transition-state theory with Eckart tunneling on PW6B95-D3(BJ)//ωB97X-D3(BJ) gives the gas-phase oxygen transfer Cu(hfac) + N2O → CuO(hfac) + N2 (hfac: hexafluoroacetylacetonate) (remark: the same calculation in ωB97M-V missed its lab check on rates; spin-contaminated; part of the path wasn't followed, so the barrier may be higher; needs a change of spin, so may be far slower; a far lower saddle may exist) a base-10 logarithm of the bimolecular rate constant in cm³ molecule⁻¹ s⁻¹ for the singlet path at 100 °C in the high-pressure limit of -25.8, a base-10 logarithm of the bimolecular rate constant in cm³ molecule⁻¹ s⁻¹ for the singlet path at 200 °C in the high-pressure limit of -23.1, a base-10 logarithm of the bimolecular rate constant in cm³ molecule⁻¹ s⁻¹ for the singlet path at 300 °C in the high-pressure limit of -21.2 and a base-10 logarithm of the bimolecular rate constant in cm³ molecule⁻¹ s⁻¹ for the singlet path at 400 °C in the high-pressure limit of -19.9.